Computed values

* tetragonal Au4Al3 (space group I4/mmm): LDA (remark: doubtful: it includes the strain energy of another functional's geometry) enthalpy of formation -0.4 eV/atom
* trigonal InGa4AlP6 (space group P3m1): PET-OMat-S (machine-learned potential) enthalpy of formation -0.4 eV/atom
* monoclinic Nb2NiPt3 (space group C2): PET-OMat-S (machine-learned potential) enthalpy of formation -0.6 eV/atom
* GaAl3InBAs6 (space group Cm): LDA (remark: doubtful: it includes the strain energy of another functional's geometry) enthalpy of formation -0.2 eV/atom
* orthorhombic BaMgZnSe3 (space group Cmcm): rev-vdW-DF2 (remark: doubtful: it includes the strain energy of another functional's geometry) enthalpy of formation -1.4 eV/atom
* cubic Ru3Ga (space group Fm-3m): LDA enthalpy of formation 0.1 eV/atom
* WB4 (space group P63/mmc): TM enthalpy of formation -0.3 eV/atom
* tetragonal ordered HgSn0.5Ge0.5P2 (space group I-4): r2SCAN enthalpy of formation 0.0 eV/atom
* Ti3C2Al MAX phase: r2SCAN+rVV10 enthalpy of formation -0.9 eV/atom
* tetragonal Ni5Au (space group P4/mmm): PBEsol enthalpy of formation 0.1 eV/atom
* hexagonal ZrGa2 (space group P6/mmm): r2SCAN enthalpy of formation -0.6 eV/atom
* orthorhombic BaCdF4 (space group Cmc2_1): r2SCAN enthalpy of formation -3.3 eV/atom
* triclinic Li2TlBiI4Br2 (space group P1): r2SCAN enthalpy of formation -1.1 eV/atom
* Fr2S3 (space group Cmc21): rMS-RPBEl (remark: doubtful: it relaxed to a cell whose proportions differ from the given one's by over 8%) enthalpy of formation -0.8 eV/atom
* monoclinic NaSr2AcSe4 (space group P2/m): PBEsol enthalpy of formation -1.9 eV/atom
* monoclinic ordered PbCdS0.5Se1.5 (space group Pm): PBEsol enthalpy of formation -0.5 eV/atom
* tetragonal LuBi3O4Br4 (space group I4mm): PBEsol (remark: doubtful: it includes the strain energy of another functional's geometry) enthalpy of formation -1.6 eV/atom
* monoclinic ordered Ga0.5Al1.5AsBi (space group Cm): PBEsol enthalpy of formation -0.1 eV/atom
* ScCuSe2 (space group P-3m1): vdW-DF3-opt2 enthalpy of formation -1.1 eV/atom
* tetragonal Ti2W2CN (space group I-4m2): TM (remark: doubtful: it includes the strain energy of another functional's geometry) enthalpy of formation -0.6 eV/atom
* tetragonal SrAgLiGe2 (space group I-4m2): PBEsol enthalpy of formation -0.5 eV/atom
* Rb2SrCdCl6 (space group Fm-3m): MACE-MPA-0 (machine-learned potential) enthalpy of formation -2.0 eV/atom
* tetragonal LaScO2S (space group P4mm): r2SCAN enthalpy of formation -3.4 eV/atom
* monoclinic ordered InAs0.25P0.25Sb0.5 (space group Cm): vdW-DF-cx enthalpy of formation -0.1 eV/atom
* rhombohedral V3Mo3Si2 (space group R32): r2SCAN enthalpy of formation -0.5 eV/atom
* orthorhombic Na2GeBr4 (space group Cmmm): MS2 (remark: doubtful: it includes the strain energy of another functional's geometry) enthalpy of formation -1.3 eV/atom
* tetragonal RbNa2OCl (space group P4/mbm): PBEsol enthalpy of formation -1.4 eV/atom
* rhombohedral ScNbC2 (space group R-3m): MS2 (remark: doubtful: it includes the strain energy of another functional's geometry) enthalpy of formation -0.7 eV/atom
* ScAlO3 (space group R-3): LDA enthalpy of formation -3.6 eV/atom
* orthorhombic ordered YAs0.75Sb0.25 (space group Cmmm): HSE06 enthalpy of formation -1.7 eV/atom
* tetragonal Y3PdAg2 (space group P4/mmm): r2SCAN enthalpy of formation -0.5 eV/atom
* tetragonal LaIrGe (space group I4_1md): PBEsol enthalpy of formation -0.8 eV/atom